At the HSE level, BeZnGeSiN4 in Pc shows a formation energy of -0.74 eV per atom.

Experimentally, WO2 (P21/c) has a density of 11.05 g/cm³ and a cohesive energy of 6.63 eV per atom (atomization enthalpy at 298 K, from measured heats, thermochemical cycle). According to r²SCAN, WO2 in Pbcn has a density of 10.97 g/cm³, a cohesive energy of 6.60 eV/atom and a states at Fermi level of 0.168 per eV per atom.

According to r2SCAN+rVV10, Be4TeSe3 in P3m1 has a volume of 18.4 Å³ per atom.

According to r2SCAN+U, FeMnCaO4 in P-6 has a formation energy of -2.23 eV per atom.

At the HSE level, Li2Cr2O7 in P-1 shows a calculated band gap of 3.67 eV.

At the HSEsol level, Bi3Ca2SbO12 in P312 shows a formation energy of -1.52 eV per atom.

At the r²SCAN level, Rh16Sr5O32 in P1 shows a volume of 11.6 Å³ per atom.

At the r2SCAN+rVV10 level, ordered AgIn0.5Ga0.5TeSe (001) in C2 shows a surface energy of 0.65 J/m².

According to r2SCAN+rVV10, harmonic, Ga2Cu2Ca5As4S2 in R-3m has a lowest optical phonon at Γ (negative if imaginary) by r2SCAN of 43 cm⁻¹, a highest phonon at Γ without the LO shift by r2SCAN of 308 cm⁻¹, a lowest phonon among the waves that double the cell (negative if imaginary) by r2SCAN of 23 cm⁻¹, a most imaginary phonon (negative, or 0 if there is none) by r2SCAN of 0 cm⁻¹, a top of the phonon spectrum by r2SCAN of 311 cm⁻¹ and a mean phonon frequency by r2SCAN of 172 cm⁻¹.

At the r²SCAN level, CoNi12Ga2Sb in I4/mmm shows a volume of 11.3 Å³ per atom.

At the DD-RSH-CAM level, Li4KCsSe2S in P4/nmm shows a calculated band gap by DD-RSH-CAM of 4.45 eV.

According to r²SCAN, Mo4Na2O13 (010) in P-1 has a surface energy of 0.31 J/m².

At the r²SCAN level, Ir19Al17Si25 in Cm shows a magnetic moment of 0.00 μB per atom.

According to GGA-PBEsol, Mg2Sc6B8F in P3m1 has a formation energy of -0.92 eV per atom.

According to r2SCAN+rVV10, RuMg2Ca4O4 in I4/mmm has a surface energy of the lowest termination of the easiest face of 0.91 J/m² and a work function of the lowest termination of the easiest face of 1.24 eV.

According to r2SCAN+rVV10, EuGe16Te31 in P1 has a shear modulus of 9 GPa and a Young's modulus of 23 GPa.

At the r²SCAN level, AlIn2I5 (310) in C2/m (remark: perhaps lowered by a distortion) shows a surface energy of 0.05 J/m².

At the r2SCAN+rVV10 level, CrAl2Se4 in C2/m shows a magnetic moment of 0.00 μB per atom.

At the GGA-PBEsol level, Al2Zn4Ag5Cu in Pmm2 shows a shear modulus of 37 GPa and a Young's modulus of 99 GPa.

At the the study of adsorption in BEEF-vdW (on RPBE's structures) level, Bi2Rh (0001) in P31m (slab: large) shows a spread of the adsorption energy of OH over BEEF-vdW's ensemble of 0.22 eV, a spread of the adsorption energy of OOH over BEEF-vdW's ensemble of 0.35 eV and a spread of the adsorption energy of OH less that of OOH over BEEF-vdW's ensemble of 0.17 eV.

According to HSE, Si39P2Se40S39 in P1 has a calculated band gap of 3.00 eV.

At the HSE level, alpha-lead(II) orthovanadate shows a calculated band gap of 4.08 eV.

At the r2SCAN+rVV10 level, MgCu2I4 (10-16) in P-3m1 shows a surface energy of 0.21 J/m².

According to r²SCAN, CeHfN2 in R-3m has a bulk modulus of 197 GPa.